Calculations on a Ga-for-Li substitution in LiPd₇ in Fm-3m, no. 225 (1 of 4 replaced) with DFT-PBE (remark: doubtful: it includes the strain energy of another functional's geometry) yield a substitution energy of -0.46 eV.